Calculated properties

NdO (space group Fm-3m)
functional: DFT-PBEsol
maximum site-projected spin moment: 3.391 μB

VNb3S4Se4 (space group P-3m1), -2% biaxial strain in the (0001) plane
functional: PBE+D3(BJ)
remark: doubtful
maximum site-projected spin moment: 0.501 μB